Calculated properties

Calculations on KInCl2 in R-3m with PBEsol+D3(BJ) (remark: doubtful: it relaxed to a cell whose proportions differ from the given one's by over 8%) yield a volume of 34.6 Å³ per atom.
Calculations on Ge7Si3Sn2 in P3m1, no. 156 with r²SCAN+rVV10 yield a volume of 23.9 Å³ per atom.
With PBEsol+D3(BJ), we obtain for Cd2SeTe2Zn in Cmc2_1, no. 36 a volume of 28.6 Å³ per atom.
With mBEEF, we obtain for Mo4Ru3W in P4/mmm, no. 123 a volume of 14.8 Å³ per atom.